ordered Mg0.5Zn0.5O [P-3m1, No. 164] (-1.2% uniaxial strain along [11-20]) was studied in DFT-PBEsol, where its reciprocal of the direction-averaged inverse hole effective mass equals 1.232 m_0, its strain energy equals 1.081 meV/atom and its stress along the uniaxial loading direction (positive for tension) equals -3.086 GPa.
Cu6GaSn [Pmm2] was studied in DFT-PBEsol, where its distance from tin to the furthest atom in its first coordination sphere equals 2.696 Å.
Within DFT-PBEsol, ZrSn3C4 [P-43m] (+1% uniaxial strain along [001]) is found to have a static dielectric constant of 16.3.
Na6SbPTe8 [Amm2] was studied in DFT-HSE06, where its computed band gap equals 0.44 eV.